First-principles data

Task: estimate the PBE0-D3(BJ)//ωB97X-D3(BJ) result for the gas-phase ion-pair formation e⁻ + BBr3(NHMe2) → BBr3⁻ + HNMe2⁺ + e⁻ (remark: not checked against measurements).
Answer: thermochemical threshold at 0 K 8.55 eV

Q: What does DD-PBE0 give for fluorine substituting for oxygen in amorphous InGaZnO4 with a low density of 4.75 g/cm³ (at an O site originally bonded to Ga at 1.88 Å, In at 2.10 Å, In at 2.22 Å, Zn at 2.47 Å, Fermi level at the conduction band minimum, against ½F2 and ½O2) (remark: a learned potential made the glass; not checked against measurements; one site in one model; may include the glass's own relaxation; includes a lasting rearrangement of the glass)?
A: The formation energy in charge state -1 is -1.09 eV.